Simulation summary

[HSE06+D3] BeZnSi2N4 (I-4, tetragonal): energy of formation = -1.14 eV/atom
[r2SCAN+rVV10] BiAsTe3 (P21/m): net moment = 0.00 μB/atom
[PBEsol] Ga7La24SbO48 (Cm, monoclinic): net moment = 0.00 μB/atom
[r2SCANh] Zn8NiTa15N32 (C2): energy of formation = -0.89 eV/atom
[the study of a defect (r2SCAN, along one configuration coordinate)] Sn3Zn3Cu6Se4S8 (Cm, monoclinic), Pt_Cu: width of the defect's emission band at half its height, at 300 K = 0.17 eV
[r²SCAN] Nb-Tc-Be compound NbTcBe4 (F-43m, cubic): energy of formation = -0.44 eV/atom
[PBEsol] Rh2Sn (Pnma): energy of formation = -0.37 eV/atom
[r²SCAN] Gd2Te4O11 (C2/c, monoclinic): energy of formation = -1.96 eV/atom
[r2SCAN+rVV10] Cs-Tl-Bi compound CsTl3Bi2 (C2/m, monoclinic): density = 8.93 g/cm³, energy above competing phases = 15 meV/atom, cohesive energy = 2.36 eV/atom, states at Fermi level = 0.36 per eV per atom
[r²SCAN] cobalt iron sulfide Co3FeS8 (R-3, rhombohedral): density = 4.89 g/cm³, energy above competing phases = 12 meV/atom, cohesive energy = 4.00 eV/atom, states at Fermi level = 0.30 per eV per atom
[optB86b-vdW] orthorhombic PbO: density = 9.49 g/cm³, energy above competing phases = -190 meV/atom; vs measured: density 9.6 g/cm³ (β, orthorhombic (massicot))
[r²SCAN] Ag2K2GeSe4 (Fddd, orthorhombic): electronic permittivity by r2SCAN = 5.62
[r2SCAN+rVV10] sodium gallium arsenide Na6GaAs3 (P-1, triclinic): net moment = 0.00 μB/atom
[r2SCAN+rVV10] AgCdAlTe3 (Cm): density = 5.50 g/cm³, energy above competing phases = 20 meV/atom, cohesive energy = 3.04 eV/atom
[r²SCAN] bismuth indium selenide Bi3In5Se12 (Ia-3d, cubic): depth of the self-trapped hole's level = 0.73 eV, hole self-trapping energy = 0.505 eV
[r²SCAN] strontium hafnium tin oxide Sr23Hf4SnO32 (Cmmm, orthorhombic): density = 5.37 g/cm³, energy above competing phases = 54 meV/atom, cohesive energy = 5.78 eV/atom
[r2SCAN+U] Ni5GeO10B2 (Pmc21, orthorhombic), (120)-oriented surface: surface energy = 1.11 J/m2
[r²SCAN] barium palladium germanide Ba2PdGe3 (Fmmm, orthorhombic): net moment = 0.00 μB/atom
[r2SCAN+U+V (U and V by linear response)] perovskite VTbO3 (Pnma, orthorhombic), element: V (remark: 4f levels left out): band gap by r2SCAN+U+V = 4.31 eV
[RPBE] Cu-Ga compound CuGa (Pnma, orthorhombic), (001)-oriented surface: work function = 3.98 eV
[r2SCAN+rVV10] ordered Hf0.5Ti0.5N (P4/mmm, tetragonal) (remark: 96% if the elements aren't told apart): share of the equilibrium shape on its main form of face = 63 %
[r²SCAN] Zn2InSbO6 (R3): volume = 11.4 Å³/atom
[r2SCAN+rVV10] Os2Si3 (P-4c2): density = 11.06 g/cm³, energy above competing phases = 36 meV/atom, cohesive energy = 6.69 eV/atom; vs measured: Os2Si3 (orthorhombic, Pbcn): density 11.15 g/cm³ (X-ray density)
[r2SCAN+rVV10] lithium lead iodide Li2PbI4 (Cmmm, orthorhombic): energy of formation = -1.07 eV/atom